{"formula": "Cs4K2Fe2O5", "sg": "P42/mnm", "xc": "PBE+U", "volume [A^3/atom]": 25.7}
{"formula": "tetragonal PbRuO2S", "sg": "P4/mmm", "xc": "GGA-PBEsol", "volume [A^3/atom]": 14.9}
{"formula": "monoclinic W3Ag", "sg": "P2/m", "xc": "EAM (force field)", "volume [A^3/atom]": 16.7}
{"formula": "trigonal Si6C5Ge", "sg": "P3m1", "case": "3 GPa", "xc": "GFN1-xTB (tight binding)", "volume [A^3/atom]": 13.0}